With DFT (PBEsol), we obtain for the (010) surface of PdAuSn8 (space group C222) (11.7 Å film) (remark: doubtful) a density of states within about 0.2 eV of the Fermi level of 0.447 states/eV per atom.
With WC, we obtain for Rh (space group Fm-3m) a density of states within about 0.2 eV of the Fermi level of 1.353 states/eV per atom and a mean Fermi velocity of 5.904 10⁵ m/s.
Calculations on a two-dimensional crystal of ordered W0.5Mo0.5Te2 (space group Pmn21) (1-layer) with PBE+D3(BJ) yield a density of states within about 0.2 eV of the Fermi level of 0.198 states/eV per atom.
With DFT (PBEsol), we obtain for the (110) surface plane of Fe (space group Fm-3m) (slab thickness = 9.6 Å) (remark: doubtful) a density of states within about 0.2 eV of the Fermi level of 1.959 states/eV per atom.